Simulation summary

Crystal; Symmetry; Case; Functional; Remark; Result
Mn₂CoNi (110); P4/mmm; 8.1 Å thick film; MEAM (force field); -; surface energy 1.08 J m-2
Sc₃AlN₄; Cmmm; O_N defect (next to 1 Al and 5 Sc), 1 of 16 replaced; PBEsol; -; substitution energy E_sub -2.98 eV
MgZnO2; Pmc21; (010) surface, 16.8 Å film; PBEsol; -; E_vac − E_VBM 5.16 eV
Pb₂Si (010); Imm2; 20.8 Å thick film; MS2; doubtful: the cells may differ in a second way, such as a distortion that only some of them made, so their differences needn't come from the stated change; density of states within about 0.2 eV of the Fermi energy 0.304 states/eV per atom
CoNiGe₂ (010); Pmc2₁; 17.9 Å thick film; LDA; -; density of states within about 0.2 eV of the Fermi energy 0.355 states/eV per atom
Ni₂GeSi (100); Pmn2₁; 10.1 Å thick film; PBEsol; -; electron work function 4.79 eV
NiFe (100); C2; 8.1 Å thick film; r2SCAN; doubtful: it includes the strain energy of another functional's geometry; surface energy 2.17 J m-2
MoWS₄; P6̄m2; Nb_W defect, (0001)-oriented, in-plane biaxial strain of +1.6%, 1 of 4 sites doped; rev-vdW-DF2; -; substitution energy E_sub -0.87 eV
KSbSe₂ (001); P2/c; 18.8 Å thick film; HSE06@PBE; -; E_vac − E_VBM 5.32 eV
Ti₄Mo₄C₅; Cm; Hf_Ti defect (site 2 of 3), 1 of 8 replaced; r2SCAN; -; density of states within about 0.4 eV of the Fermi energy 0.488 states/eV per atom
SrCaPb₂Ti₄O₁₂; I4/mmm; -; SevenNet-l3i5 (machine-learned potential); -; volume per atom 12.3 Å^3/atom
As₂Se₃; C2/m; two-dimensional crystal, 1 ML; PET-OMAD-S+D3(BJ) (machine-learned potential); -; ΔH_f 0.04 eV atom⁻¹